Computed values

With PET-OMat-S (machine-learned potential), we obtain for Ca$_2$LaY (space group #99) a C44 of 14.97 GPa, a VRH Poisson's ratio of 0.290, a longitudinal wave speed c$_L$ in a polycrystal of 3.286 km s⁻¹, a transverse acoustic velocity v$_T$ in polycrystalline form of 1.786 km s⁻¹ and a Debye temperature from elastic wave velocities of 176.1 K.
With EAM (force field), we obtain for the (001) face of Ni$_5$Cu$_6$ (space group #12) (10.7 Å thick) a surface formation energy of 2.7 J/m^2.
With LAK, we obtain for SrCaY4O8 (space group F-43m) a formation energy of -3.7 eV per atom.
With GGA-PBEsol, we obtain for the (10$\bar{1}$0) face of LaCoZn (space group #189) (18.2 Å thick) a surface formation energy of 1.2 J/m^2.
Calculations on a neutral As-on-Mn antisite defect (AsMn) in LiMnAs (space group #129) (24-atom supercell, referenced to the pure elements) with GGA-PBEsol yield an energy of formation of 1.7 eV.
Calculations on Zr$_4$CoNi$_3$Bi$_4$ (space group #215) with MACE-MPA-0 (machine-learned potential) yield a K$_0$ of 124 GPa.
With TM, we obtain for BaSr$_3$La$_2$O$_6$ (space group #5) (remark: doubtful: it includes the strain energy of another functional's geometry) an alloy formation enthalpy from the Immm parent compounds Ba$_2$LaO$_3$ and Sr$_2$LaO$_3$ of 5.527 meV/atom.
With DD-r2SCANH, we obtain for As substituting for N (site 2 of 2) in β-Ge3N4 (space group P63/m) (1 in 24) (remark: doubtful) a calculated largest E$_g$ near the Fermi energy of 2.399 eV.
With MEAM (force field), we obtain for Fe$_2$CoNi$_4$ (space group #160) a lowest Γ-point phonon frequency excluding acoustic modes (imaginary reported as negative) of 57.34 cm-1.
Calculations on TaV$_2$Rh$_3$Ni$_6$ (space group #12) with r²SCAN yield a volume per atom of 12 Å³/atom.
Calculations on the (11-20) surface of FrRuF6 (space group R-3m) (8.1 Å film) with r²SCAN yield an ionisation energy of 8.3 eV.
Calculations on B at the Ga position (BGa) (next to 1 P and 3 Sb) in Ga$_4$Al$_2$P$_3$Sb$_3$ (space group #6) (substituted fraction x = 1/8) with GAM yield a substitution energy E$_{sub}$ of 1.4 eV.